Computed values

| formula | case | functional | remark | result |
|---|---|---|---|---|
| thermal ALD of Ru on Ru(10-11) from Ru(chd)(CO)3, then O3 | doses: 10 Pa for 2 s then 100 Pa for 10 s, with 5 s purges, chd: 1,3-cyclohexadiene | a mean-field microkinetic model on r2SCAN+rVV10//rev-vdW-DF2 (worse than guessing on published processes) | this model missed its lab check; the precursor already loosens a ligand as it lands; the model has no sink for the precursor's carbon, so any that stays limits growth; saturation is unsure, as dense layers rebuild the surface; self-limited growth; not yet steady | net Ru growth per cycle (100 °C) 5.1 atoms/nm² |
| thermal ALD of RuAl on Al-terminated RuAl(100) using Ru3(CO)12 and then Al(C2H5)3 | doses: 10 Pa for 2 s then 100 Pa for 10 s, with 5 s purges | a mean-field microkinetic model on r2SCAN+rVV10//rev-vdW-DF2 (worse than guessing on published processes) | this model missed its lab check; growth from the precursor alone may be false; the model has no sink for the precursor's carbon, so any that stays limits growth; no growth of RuAl, with solid Al2O3 favoured; that may be false, as this functional puts deposition too far uphill; the co-reactant alone keeps depositing its own metal | net Ru growth per cycle (400 °C) 0.0051 atoms/nm² |